Computed values

1. bare Mo(110) surface, reaction Mo(cht)(CO)3 → Mo(cht)(CO)2* + CO* (Mo(cht)(CO)3 = tricarbonyl(cycloheptatriene)molybdenum) at a full inhibitor layer of pyridine (bound by pyridine → C5H4N* + ½ H2; 4.6 per nm²), less one molecule per cell,, supercell area 1.54 nm², p_gas = 10 Pa: transition-state theory on r2SCAN+rVV10 (remark: not checked against measurements; a spectator ligand has slipped on or left its metal; from a constrained structure, not a true saddle; the inhibitors move aside, over an unknown barrier; the top may be a constrained point on the way into the layer; with estimated vibrations) log10(k_rev/s⁻¹) at 250 °C -10.4
2. second intermediate in the aqueous cleavage of the Ga-O bond of [Ga(OH)3-OSi(OH)3]⁻ (a cluster model of a silicate of Ga) by H2O2 (keeping its O-O bond), 3 further explicit waters, etchant at 1 mol/L, a path on which the metal first binds the new group; at this point: with the bond whole and a new group other than water on the metal: ωB97M-V/SMD//B3LYP-D4 Wiberg bond index of the Ga–O bond to the leaving group 0.25, IAO partial charge of the central Ga 1.29 e, net atomic charge of the leaving O from IAO population analysis -0.86 e